Calculated properties

BEEF-vdW predicts that Y2Cu2Sn2Se5S (P1) (remark: doubtful: the cells may differ in a second way, such as a distortion that only some of them made, so their differences needn't come from the stated change) has an energy of mixing from YCuSnS3 and YCuSnSe3 in the Ama2 structure of 1.501 meV/atom. SOGGA predicts that Sn2Ge5C (Cmm2) (+1.6% biaxial strain in the (100) plane, other dimensions held) has a density of states within about 0.2 eV of the Fermi level of 0.181 states/eV per atom, an energy relative to the unstrained cell of 5.585 meV/atom and a mean in-plane stress, positive in tension of 2.466 GPa. HSE06 predicts that HgMgZnS₃ (Cm) has a mean distance from Zn to its 4 nearest neighbours of 2.385 Å and a mean distance from Mg to its 4 nearest neighbours of 2.462 Å. HSE06 gives HfRhCo₄ (F4̄3m) a net magnetic moment of 1.21 μB/atom. PET-MAD-S 1.6+D3(BJ) (machine-learned potential) predicts that Ba₂Ag₂SeTeBr₂ (P4mm) has a formation energy of -1.59 eV/atom. WC gives Sn₂SeS₃ (R3̄m) (remark: doubtful: it includes the strain energy of another functional's geometry) an energy of mixing from SnS2 and SnSe2 in the Fd-3m structure of 1.812 meV/atom. r²SCAN+D3(BJ) gives zirconium triselenide (P2₁/m) (-1% uniaxial strain along [010]) an energy relative to the unstrained cell of 0.955 meV/atom and a uniaxial stress, positive in tension of -1.283 GPa. MS2 predicts that Cs₂PdTe₂ (Immm) (remark: doubtful: it includes the strain energy of another functional's geometry) has a formation energy of -0.88 eV/atom. SevenNet-l3i5 (machine-learned potential) predicts that Ca₂PtAuN (P4/mmm) has a formation energy of -0.78 eV/atom. PBE0 predicts that Sr₂ZnAsBi (Cmc2₁) has a computed band gap of 1.25 eV. r2SCAN gives CaSc₂ZrO₆ (R3) (at 2.5 GPa) a volume of 12.3 Å³/atom. PBEsol gives Fe8Co2SnGe (I4/mmm) a net magnetic moment of 1.62 μB/atom. HSE06 predicts that ScInGaAl (Pmmm) has a formation energy of -0.42 eV/atom. SevenNet-l3i5 (machine-learned potential) predicts that Cu2TlAlSe2S2 (P1) has a bulk modulus of 63 GPa. MS-PBEl predicts that Ta2WMoC4 (P3m1) (remark: doubtful: it includes the strain energy of another functional's geometry) has a formation energy of -0.06 eV/atom. PBEsol gives InAlO₃ (R3m) (-3.6% biaxial strain in the (11-20) plane) a volume of 10.5 Å³/atom. revM11 predicts that MgCd₂Se₃ (P3̄m1) has a computed band gap of 5.22 eV. B1WC predicts that Pb₂SrS₃ (P3̄m1) has a computed band gap of 1.76 eV. SCAN+rVV10 predicts that CaCdO₂ (P4/mmm) has a volume of 13.3 Å³/atom. RS-DDH predicts that BeZn₄Se₃Te₂ (Imm2) has a computed smallest direct gap of 2.259 eV. HSE06 predicts that ZnAl4Sb4S (R3m) has a computed band gap of 1.09 eV. PBEsol predicts that Mg₂SnSiN₄ (I4̄2m) (-1.5% uniaxial strain along [100]) has a volume of 12.1 Å³/atom. PBEsol gives TiTaZnC (R3m) a formation energy of -0.51 eV/atom. PET-OMat-S (machine-learned potential) gives chalcopyrite AgInSe2 (I-42d) (+1.5% biaxial strain in the (110) plane) a lowest optical phonon at the zone centre (negative if imaginary) of 29.36 cm⁻¹. HSE06 predicts that TaNb₃V₂C₃ (P3m1) has a computed band gap of 0.00 eV. PET-OMat-S (machine-learned potential) gives Sr₂Zn₂In₂Cd₃Ga (C2) a lowest optical phonon at the zone centre (negative if imaginary) of 38.89 cm⁻¹. r²SCAN+rVV10 gives NbPt2Zn3 (P4/mmm) (on the lattice of NbNi2Zn3) a computed band gap of 0.00 eV. TM gives thortveitite-type cobalt pyroarsenate a net magnetic moment of 0.55 μB/atom. optB88-vdW predicts that In₃AlN₃Sb (Pmm2) has a density of states within about 0.2 eV of the Fermi level of 0.141 states/eV per atom. PET-MAD-S 1.6+D3(BJ) (machine-learned potential) gives Sr3Sc2O6 (I4/mmm) a volume of 14.9 Å³/atom. r2SCAN gives Pt4Ag (I4/m) a density of 18.90 g/cm³, a mean distance to the nearest neighbour of 2.753 Å, a lattice constant a of 6.380 Å, a lattice constant c of 3.834 Å and a mean distance from the Ag site to its 12 nearest neighbours of 2.811 Å. HSE06 predicts that LuInB₂O₆ (R3̄) has a volume of 11.0 Å³/atom.